DFT results

Formula  System  Functional  Remark  Result
fluorinated monoclinic HfO2(-111) surface with 18.3 F atoms per nm²  one impact of a neutral 25 eV Cl atom, incidence: normal, impact parameters: 1.14 Å (F, 1.0 Å above origin) and 1.30 Å (Hf, 0.5 Å below origin), slab temperature: 0 K, depth origin: topmost host atom, positive downward  r2SCAN molecular dynamics  one trajectory, not a mean  ΔPE at 35.4 fs 12.75 eV; ΔPE at 41.6 fs 10.65 eV; ΔPE at 74.3 fs 12.69 eV; ΔPE at 106.4 fs 13.36 eV; ΔPE at 152.2 fs 13.14 eV; ΔPE at 211.3 fs 9.92 eV
(0001)-oriented ruthenium with 1.3 × 10¹⁴ bromine atoms/cm² added to its bare surface  recoil ejection of Br from the surface, single trajectory, topmost Br bonded to 3 Ru atoms of the slab and given 3.94 eV of kinetic energy along the outward normal, 0.76 nm² supercell, T = 0 K  r2SCAN molecular dynamics  -  ΔPE at 17.17 fs 0.61 eV; ΔPE at 37.62 fs 1.58 eV; ΔPE at 62.57 fs 2.40 eV; ΔPE at 88.28 fs 2.92 eV; ΔPE at 124.07 fs 3.23 eV
Mo(110), with half a layer of O in threefold hollows (2×1)  one impact of a neutral 50 eV Ar atom, incident at 75° from the normal, on a line that passes 1.74 Å from O 1.1 Å above the top and 1.92 Å from O 1.1 Å above the top, slab at 0 K, depths below the host's highest atom, negative above it  r2SCAN molecular dynamics  one trajectory, not a mean  ΔPE at 165.8 fs 5.79 eV; ΔPE at 207.7 fs 4.60 eV
initially bare cubic TaN(100), then modified (added F: 10.4 per nm²)  recoil ejection of F from the surface, outermost F coordinated to 1 Ta of the surface, one run after a 6.123 eV kick straight out along the normal, lateral cell area 0.77 nm², 0 K  r2SCAN molecular dynamics  -  ΔPE at 7.21 fs 1.75 eV; ΔPE at 16.39 fs 3.62 eV; ΔPE at 28.96 fs 4.69 eV; ΔPE at 42.3 fs 5.04 eV; ΔPE at 59.14 fs 5.26 eV
amorphous SiO2 with 2.1 OSiMe3 and 2.1 OH per nm²  one impact of a neutral 25 eV Ar atom, incident along the normal, on a line that passes 1.65 Å from H 1.5 Å above the top and 0.92 Å from O 1.2 Å below the top, slab at 0 K, depths below the host's highest atom, negative above it  r2SCAN molecular dynamics  the total energy wasn't well conserved; one trajectory, not a mean; a learned potential made the glass  ΔPE at 37.4 fs 5.77 eV; ΔPE at 40 fs 6.90 eV; ΔPE at 77 fs 9.33 eV; ΔPE at 136.3 fs 11.63 eV; ΔPE at 225 fs 12.34 eV; ΔPE at 330.9 fs 11.80 eV
single WS2 sheet  one impact of a neutral 5 eV H atom, normal impact, line of incidence missing the top S by 0.49 Å and the W 1.6 Å below the top by 1.42 Å, substrate at 0 K, z measured downward from the highest host atom, z < 0 above  r2SCAN molecular dynamics  one trajectory, not a mean  ΔPE at 11.3 fs 0.09 eV; ΔPE at 13.4 fs -0.10 eV; ΔPE at 17.6 fs 0.09 eV; ΔPE at 21.8 fs 0.13 eV; ΔPE at 28 fs 0.21 eV; ΔPE at 32.2 fs 0.19 eV
(111)-oriented aluminum with 7.3 × 10¹⁴ oxygen atoms/cm² added to its bare surface  recoil ejection of Al from the surface, outward normal kick of 7.078 eV, Al site with 8 Al-Al and 2 Al-O bonds to the surface, 0.70 Å down from the uppermost atom, 0.83 nm² surface cell at 0 K, one trajectory  r2SCAN molecular dynamics  -  ΔPE at 64.46 fs 4.68 eV; ΔPE at 81.3 fs 5.35 eV; ΔPE at 102.3 fs 5.44 eV; ΔPE at 126.3 fs 5.71 eV
initially bare Cu(111), then modified (added N: 13.7 per nm²)  recoil ejection of N from the surface, kick along the outward normal to the N atom, which has 4 N-Cu bonds to the surface and is outermost, 0.66 nm² cell at 0 K, one trajectory after a recoil of 6.271 eV  r2SCAN molecular dynamics  may be off, as the trajectory didn't conserve energy well  ΔPE at 5.93 fs 0.92 eV; ΔPE at 12.76 fs 2.77 eV; ΔPE at 20.07 fs 4.16 eV; ΔPE at 32.52 fs 4.92 eV; ΔPE at 48.82 fs 5.27 eV; ΔPE at 71.28 fs 5.63 eV
single WSe2 sheet  one impact of a neutral 25 eV Xe atom, normal impact, line of incidence missing the top Se by 0.51 Å and the W 1.7 Å below the top by 1.48 Å, substrate at 0 K, z measured downward from the highest host atom, z < 0 above  r2SCAN molecular dynamics  one trajectory, not a mean  ΔPE at 532.7 fs 13.95 eV
Si(100)-2×1 fully covered by Cl-Si-Si-Cl dimers  one impact of a neutral 25 eV Ne atom, θ = 0°, impact point 0.1 Å from the uppermost Si atom, impact parameter 0.75 Å to an Cl at +1.9 Å and 0.10 Å to an Si at 0 Å relative to the top, Ts = 0 K, depth positive below the highest host atom, negative above  r2SCAN molecular dynamics  one trajectory, not a mean  ΔPE at 27.2 fs 2.48 eV; ΔPE at 36.2 fs 7.94 eV; ΔPE at 65 fs 9.03 eV; ΔPE at 94.9 fs 12.75 eV; ΔPE at 118.9 fs 15.41 eV; ΔPE at 160.9 fs 15.14 eV
restructured bare β-Si3N4(0001) surface  one impact of a neutral 25 eV Ar atom, θ = 0° from the surface normal, impact parameter b = 0.67 Å (N, depth 0.5 Å) and 1.64 Å (Si, depth 0.9 Å), T_slab = 0 K, depth = 0 at the topmost host atom, negative above  r2SCAN molecular dynamics  one trajectory, not a mean  ΔPE at 42 fs 10.65 eV; ΔPE at 55.1 fs 15.21 eV; ΔPE at 116.8 fs 15.76 eV; ΔPE at 167.3 fs 11.91 eV; ΔPE at 220.2 fs 6.36 eV; ΔPE at 253.4 fs 6.47 eV